{"compound": "Al10 Co4 Ta1 Ti1", "space_group": "C2/m, No. 12", "method": "SevenNet-0 (machine-learned potential)", "formation enthalpy [eV/atom]": -0.31}
{"compound": "Ti2Ge", "space_group": "P4/nmm", "method": "MACE-MPA-0 (machine-learned potential)", "formation enthalpy [eV/atom]": -0.61}
{"compound": "Au1 La1 Pt2", "space_group": "Cmcm, No. 63", "method": "PET-MAD-S 1.6 (machine-learned potential)", "formation enthalpy [eV/atom]": -0.81}
{"compound": "Ba1 La1 Si2 Zn2", "space_group": "P3̄m1, No. 164", "method": "MACE-MPA-0 (machine-learned potential)", "formation enthalpy [eV/atom]": -0.52}
{"compound": "Fe1 Ni2 Pt2 Si2", "space_group": "C2/m, No. 12", "method": "DFT (r2SCAN)", "formation enthalpy [eV/atom]": -0.44}
{"compound": "Si1 Ta1 Ti1", "space_group": "P4/nmm, No. 129", "method": "r²SCAN+SOC", "remark": "doubtful: it includes the strain energy of another functional's geometry", "formation enthalpy [eV/atom]": -0.61}
{"compound": "Al2 Ga1 In1 N1 P3", "space_group": "Cm, No. 8", "method": "MACE-MPA-0 (machine-learned potential)", "formation enthalpy [eV/atom]": -0.34}
{"compound": "ScHfCo2", "space_group": "P4/mmm", "method": "MS1", "remark": "doubtful: it includes the strain energy of another functional's geometry", "formation enthalpy [eV/atom]": -0.56}
{"compound": "Bi1 S4 Sb1", "space_group": "Cm, No. 8", "method": "rev-vdW-DF2", "formation enthalpy [eV/atom]": -0.38}
{"compound": "Cl6 Cs2 In1 K1", "space_group": "Fm3̄m, No. 225", "method": "r²SCAN+SOC", "remark": "doubtful: it includes the strain energy of another functional's geometry", "formation enthalpy [eV/atom]": -1.99}
{"compound": "Cu1 La2 Ni1 O6", "space_group": "R3̄, No. 148", "method": "hybrid DFT (HSE06)", "remark": "doubtful: it includes the strain energy of another functional's geometry", "formation enthalpy [eV/atom]": -2.10}
{"compound": "S2 Se6 Sn3 Ti1", "space_group": "Cm, No. 8", "method": "MS-B86bl", "remark": "doubtful: it includes the strain energy of another functional's geometry", "formation enthalpy [eV/atom]": -0.48}
{"compound": "Ag1 C1 K1 O3", "space_group": "Ibca, No. 73", "method": "DFT-LDA", "remark": "doubtful: it includes the strain energy of another functional's geometry", "formation enthalpy [eV/atom]": -1.47}
{"compound": "Co1 I12 Y7", "space_group": "R3̄, No. 148", "method": "hybrid DFT (HSE06)", "formation enthalpy [eV/atom]": -1.47}
{"compound": "HgZn3Se4", "space_group": "P3m1", "method": "N12", "remark": "doubtful: it includes the strain energy of another functional's geometry", "formation enthalpy [eV/atom]": -0.50}
{"compound": "Ge1 O3 Ta1", "space_group": "C2, No. 5", "method": "DFT (r2SCAN)", "formation enthalpy [eV/atom]": -2.19}
{"compound": "Ag1 Ca2", "space_group": "P6̄2m, No. 189", "method": "PET-OMat-S (machine-learned potential)", "formation enthalpy [eV/atom]": -0.25}
{"compound": "Ir2PdSn4", "space_group": "R-3m", "method": "vdW-DF", "remark": "doubtful: it includes the strain energy of another functional's geometry", "formation enthalpy [eV/atom]": -0.10}
{"compound": "Te2 Ti1", "space_group": "P6₃mc, No. 186", "method": "r²SCAN+D3(BJ)", "formation enthalpy [eV/atom]": -0.82, "expt.": "Te2 Ti1 (P-3m1): formation enthalpy -50.9 kcal/mol"}
{"compound": "Ti2TaGe6", "space_group": "C222", "method": "rev-vdW-DF2", "remark": "doubtful: it includes the strain energy of another functional's geometry", "formation enthalpy [eV/atom]": -0.30}
{"compound": "Pt3 W1", "space_group": "P6₃/mmc, No. 194", "method": "DFT (PBEsol)", "formation enthalpy [eV/atom]": -0.25}
{"compound": "Cl1 Gd1 O3 Se1", "space_group": "Pnma, No. 62", "method": "DFT (r2SCAN)", "formation enthalpy [eV/atom]": -2.18}
{"compound": "Fr2 I5 Tl3", "space_group": "C2/m, No. 12", "method": "hybrid DFT (HSE06)", "formation enthalpy [eV/atom]": -1.15}
{"compound": "Co1 Mg2 Sc2", "space_group": "I4/mmm, No. 139", "method": "DFT (PBEsol)", "formation enthalpy [eV/atom]": -0.19}